Simulation summary

V2RhGa (I4/mmm), In substituting for Ga, 1 in 8 by TASK -> density of states N(E) averaged over approximately EF ± 0.4 eV 0.624 states/eV per atom
Y2ScNiCu2Al3 (Amm2), Cd substituting for Cu, 1 in 8 by PBEsol -> density of states N(E) averaged over approximately EF ± 0.4 eV 0.725 states/eV per atom
aluminum (#139) by TPSS (remark: doubtful) -> density of states N(E) averaged over approximately EF ± 0.4 eV 0.372 states/eV per atom
Ti3NTe (#63), neutral Te antisite on the Ti site (TeTi) (site 1 of 2), 30-atom simulation cell by r2SCAN -> density of states N(E) averaged over approximately EF ± 0.4 eV 0.628 states/eV per atom
AuCu5Sn4 (#1) by LDA -> density of states N(E) averaged over approximately EF ± 0.4 eV 0.309 states/eV per atom
WRuPdSi3 (#25) by LDA -> density of states N(E) averaged over approximately EF ± 0.4 eV 0.265 states/eV per atom
Hf4AlGe7 (C2), Zn substituting for Al, 1 in 4 by r2SCAN -> density of states N(E) averaged over approximately EF ± 0.4 eV 0.217 states/eV per atom
Ti3GaCN (#164) by PBEsol -> density of states N(E) averaged over approximately EF ± 0.4 eV 0.397 states/eV per atom
KLi6IrO6 (R-3m), neutral O interstitial, 28-atom cell by rev-vdW-DF2 -> density of states N(E) averaged over approximately EF ± 0.4 eV 0.300 states/eV per atom, spin polarization ratio near the Fermi energy -58.62 %, total magnetic moment per cell 4.01 μB, maximum atom-resolved spin moment 1.237 μB
MgCdTe2 (#12), neutral Cd antisite on the Te site (CdTe) (next to 2 Cd and 4 Mg), 48-atom simulation cell by PBEsol -> density of states N(E) averaged over approximately EF ± 0.4 eV 0.119 states/eV per atom
TiRh2Au6 (#71) by LDA -> density of states N(E) averaged over approximately EF ± 0.4 eV 0.556 states/eV per atom
Ti2TaRu6Al3 (#164) by SCAN+rVV10 -> density of states N(E) averaged over approximately EF ± 0.4 eV 0.654 states/eV per atom
RhSi2 (#12) by PBEsol -> density of states N(E) averaged over approximately EF ± 0.4 eV 0.277 states/eV per atom
TaMnTe2, neutral Te vacancy (4-fold site) in a sheet, 32-atom cell by HSE06 -> density of states N(E) averaged over approximately EF ± 0.4 eV 0.275 states/eV per atom, spin polarization ratio near the Fermi energy -9.51 %, maximum atom-resolved spin moment 3.549 μB
ZrCoHg (P-62m) by LDA -> density of states N(E) averaged over approximately EF ± 0.4 eV 0.976 states/eV per atom
1T-VSe2 (P-3m1), N substituting for Se, 1 in 18 by HSE06+D3(BJ) -> density of states N(E) averaged over approximately EF ± 0.4 eV 0.210 states/eV per atom, spin polarization ratio near the Fermi energy 48.46 %, total magnetic moment per cell 9.007 μB, maximum atom-resolved spin moment 1.375 μB
Ta3WMo8 (#1) by PBEsol -> density of states N(E) averaged over approximately EF ± 0.4 eV 0.499 states/eV per atom
SnGe7 (#44), Al on the Ge site (AlGe) (site 7 of 7), 1 in every 28 substituted by optB88-vdW -> density of states N(E) averaged over approximately EF ± 0.4 eV 0.141 states/eV per atom
VRh3Ga2 (P4/mmm), In substituting for Ga, 1 in 8 by HSE06 -> density of states N(E) averaged over approximately EF ± 0.4 eV 0.404 states/eV per atom
W3Si4 (#139), Zn on the Si site (ZnSi) (10-fold site), with 2.78% zinc by r2SCAN -> density of states N(E) averaged over approximately EF ± 0.4 eV 0.225 states/eV per atom
Mg2Au2Ag (P4/mbm), neutral Mg-on-Ag antisite, 30-atom cell by HSE06 -> density of states N(E) averaged over approximately EF ± 0.4 eV 0.257 states/eV per atom
Sc3Rh (Pnma) by HSE06 -> density of states N(E) averaged over approximately EF ± 0.4 eV 0.670 states/eV per atom
Nb3AlC (#63), neutral C vacancy (VC), 30-atom simulation cell by HISS -> density of states N(E) averaged over approximately EF ± 0.4 eV 0.353 states/eV per atom
cubic Pt3Al, Ge on the Al site (GeAl), 1 in every 8 substituted by SOGGA -> density of states N(E) averaged over approximately EF ± 0.4 eV 0.537 states/eV per atom
BaPt4Al6 (#187), neutral native Al interstitial (Al_i), 33-atom simulation cell by PBEsol -> density of states N(E) averaged over approximately EF ± 0.4 eV 0.338 states/eV per atom
A15 V3Pd by HSE06 -> density of states N(E) averaged over approximately EF ± 0.4 eV 0.903 states/eV per atom, shear modulus (VRH average) 96.24 GPa, Hill Young's modulus EH 252.5 GPa, C11 395.9 GPa, C12 137.3 GPa, C44 78.88 GPa
AuAg (#164), neutral Au vacancy (VAu), 36-atom simulation cell by HSE06 (remark: doubtful) -> density of states N(E) averaged over approximately EF ± 0.4 eV 0.282 states/eV per atom
V4GaC3 (#194), B on the C site (B_C) (site 1 of 2), with 16.7% boron by r2SCAN -> density of states N(E) averaged over approximately EF ± 0.4 eV 0.406 states/eV per atom
scandium monotelluride (#63) by r2SCAN -> density of states N(E) averaged over approximately EF ± 0.4 eV 0.657 states/eV per atom
4Hb-tantalum diselenide, Br on the Se site (BrSe) (site 2 of 2), 1 in every 32 substituted by BEEF-vdW (remark: doubtful: the cells may differ in a second way, such as a distortion that only some of them made, so their differences needn't come from the stated change) -> density of states N(E) averaged over approximately EF ± 0.4 eV 0.500 states/eV per atom
SrCu2O3 (#59), Ba on the Sr site (BaSr), 1 in every 8 substituted by AM05 -> density of states N(E) averaged over approximately EF ± 0.4 eV 0.304 states/eV per atom
Pd7ZnAs2Te2 (#139) by MS1 -> density of states N(E) averaged over approximately EF ± 0.4 eV 0.408 states/eV per atom